We ran PBEsol on fluorine replacing oxygen in O3-LiCrO2 (substituted fraction x = 1/14) (remark: not the ground state; doubtful: the moment doesn't fit the electron count, so bands are partly filled on this k-mesh) and found that its total spin moment ms of the cell is 21.56 μB and its largest local magnetic moment (spin contribution) is 2.506 μB.
When Hf5Ni (P2/m) is calculated with PBEsol+DMFT, the highest long-lived on-site d-electron moment in the paramagnetic (PM) phase is 0.183 μB, the max. d-shell μ_inst is 1.048 μB and the quasiparticle mass renormalisation is 1.113.
When neutral cobalt on the tin site in CoPt6Sn (#123) (32-atom supercell, referenced to the pure elements) is calculated with PBEsol, the defect formation energy is 1.53 eV.
We ran r²SCAN+SOC on a (001) slab of SrCaInN (#63) (7.4-Å-thick slab) and found that its calculated energy band gap is 0.00 eV.
We ran optPBE-vdW on tantalum replacing zirconium (site 1 of 4) in Zr5Ti3N8 (#35) (substituted fraction x = 1/10) and found that its density of states within about 0.4 eV of the Fermi energy is 0.395 states/eV per atom.
We ran PBEsol+SOC on a neutral oxygen-site vacancy (site 3 of 8) in Na2Te3Mo3O16 (#5) (calculated in a cell of 24 atoms) and found that its total spin moment ms of the cell is 0.004 μB, its largest local magnetic moment (spin contribution) is 0.722 μB and its max. abs. orbital moment on a single atom is 0.068 μB.
We ran r²SCAN on YTaSe4 (#15) and found that its average nearest-neighbor distance around Ta (CN = 6) is 2.592 Å.
When a (111) slab of Na2PdH6 (#225) (12.5-Å-thick slab) is calculated with HSE12s, the calculated energy band gap is 4.16 eV.
We ran r²SCAN on neutral nitrogen at an interstitial site in Ca2IrPt3Si4 (#115) (calculated in a cell of 30 atoms) and found that its density of states within about 0.4 eV of the Fermi energy is 0.335 states/eV per atom.
We ran r²SCAN+rVV10 on copper replacing germanium in orthorhombic GeS (substituted fraction x = 1/16) and found that its cell parameter a is 10.52 Å, its b is 3.578 Å, its lattice parameter c is 4.479 Å, its ⟨dNN⟩ (dopant site, 3-fold coordination) is 2.202 Å and its change in cell volume per atom is -0.548 %.
When arsenic replacing titanium in tetragonal PbTiO3 (#99) (substituted fraction x = 1/8) is calculated with HSE06, the substitutional energy is 7.45 eV.
When a neutral cobalt-site vacancy (site 2 of 2) in VCo4Al5 (#123) (calculated in a cell of 40 atoms) is calculated with r²SCAN, the density of states within about 0.4 eV of the Fermi energy is 0.453 states/eV per atom.
When Cd4HgS4Se (#160) is calculated with r²SCAN+D3(BJ), the formation energy from the elements is -0.71 eV/atom.
When copper replacing palladium in PdTeI (#131) (substituted fraction x = 1/8) is calculated with OFR2 (remark: doubtful: it includes the strain energy of another functional's geometry), the substitutional energy is 0.88 eV.
We ran r²SCAN on FeN2 (Pnnm) and found that its density of states within about 0.2 eV of the Fermi energy is 0.538 states/eV per atom.
We ran SOGGA on a neutral C-on-N antisite (site 2 of 4) in Hf3Zr2CN4 (R3m) (30-atom cell) and found that its density of states within about 0.4 eV of the Fermi energy is 0.259 states/eV per atom.